Simulation summary

Crystal; Symmetry; Method; Remark; Mixing energy relative to In3SbSe2 and In3SbS2 in the I4/mmm structure [meV/atom]
ordered In3SbSe0.5S1.5; Amm2; DFT-PBEsol; doubtful: the cell and its end members may not have kept one structure; 1.245
In3SSbSe; Cmcm; revTPSS; doubtful: it includes the strain energy of another functional's geometry; 0.153